Computed values

| Formula | System | Method | Remark | Result |
|---|---|---|---|---|
| polar o-phase (Pca21) ZrO₂ (111) film with 5 layers of metal ions and vacuum on both sides | polar c axis, coverage of 3 NH₃ per 46 Å² on each face | r2SCAN+rVV10 | not checked against measurements; sensitive to the arrangement of H; the k-mesh can miss a band edge | electron affinity χ of the positively poled surface, referenced to the bulk conduction band minimum -0.41 eV; Eea relative to the bulk conduction-band edge (negatively polarised face) 0.90 eV |
| a free-standing (010) film of 6 cation layers cut from monoclinic (P21/c) HfO2 | with 1 HCl taken up on each face per 26 Å² cell | HSE06 on r2SCAN+rVV10 geometries | not checked against measurements; sensitive to the arrangement of H; the k-mesh can miss a band edge | EA (bulk band edge, mean of both faces) 3.44 eV |